Computed values

| formula | space group | case | method | remark | energy ΔE above the bulk crystalline phase (T = 0 K) [eV per atom] | energy relative to bulk, normalised to the nominal surface area (T = 0 K) [J m-2] |
|---|---|---|---|---|---|---|
| Pt2Si | I4/mmm | free-standing 0.65 nm diameter [110] nanowire, 12 atoms per repeat, as Pt8Si4 | PBEsol on rescaled r2SCAN geometries | not checked against measurements; partly reconstructed from the ideal cut | 1.123 | 1.91 |
| OsSi | Pm-3m | free-standing 0.94 nm diameter [111] nanowire, 28 atoms per repeat, as Os14Si14 | PBEsol on rescaled r2SCAN geometries | not checked against measurements | 0.858 | 2.55 |
| Ru2Al3 | I4/mmm | free-standing 0.44 nm thick (110) film, 2 atomic layers | RPBE on rescaled r2SCAN geometries | not checked against measurements | 0.767 | 1.93 |
| ZrN | Fm-3m | free-standing 2.98 nm thick (100) film, 13 atomic layers | PBEsol on rescaled r2SCAN geometries | not checked against measurements | 0.079 | 1.59 |
| Cu3Al | Pmmn | free-standing 0.49 nm diameter [010] nanowire, with the a axis shorter than b, 8 atoms per repeat, as Al2Cu6 | PBEsol on rescaled r2SCAN geometries | not checked against measurements; run without spin, though it may be magnetic | 1.150 | 1.88 |
| Al3Hf | I4/mmm | free-standing 3.05 nm thick (112) film, D022 structure, 13 atomic layers | PBEsol on rescaled r2SCAN geometries | not checked against measurements | 0.118 | 1.70 |
| Os2Al3 | I4/mmm | free-standing 1.76 nm thick (110) film, 8 atomic layers | r²SCAN | not checked against measurements | 0.230 | 2.37 |
| Pd2Al3 | P-3m1 | free-standing 0.74 nm diameter [10-10] nanowire, 20 atoms per repeat, as Al12Pd8 | RPBE on rescaled r2SCAN geometries | not checked against measurements; partly reconstructed from the ideal cut; a lower structure may have been missed | 0.702 | 1.28 |